DFT results

Q: What does r²SCAN give for the (10-11) surface of Gd2CBr (P63/mmc) (ending in Br over Gd and C and, on the other side, ending in Gd over C)?
A: The mean surface energy is 1.04 J/m² and the mean tensile surface stress averaged over directions is 1.0 N/m.

Task: estimate the r²SCAN result for the EuB6(100) surface (Pm-3m, #221) (Eu-terminated, with B beneath and, on the other side, B-terminated, with 4 B beneath).
Answer: mean surface energy 2.52 J/m² and mean tensile surface stress averaged over directions -1.7 N/m

Task: estimate the r²SCAN result for the Y2CoB10(010) surface (Pbam, #55) (B-terminated, with Co beneath and, on the other side, terminated by 2 B, with Y beneath).
Answer: mean surface energy 2.61 J/m² and mean tensile surface stress averaged over directions 1.0 N/m

Q: What does r²SCAN give for the Ba4Mo3O10(101) surface (I4/mmm, #139) (O-terminated, with Ba, O, Ba and O beneath and, on the other side, Ba-terminated, with O beneath)?
A: The mean surface energy is 1.23 J/m² and the mean tensile surface stress averaged over directions is 1.5 N/m.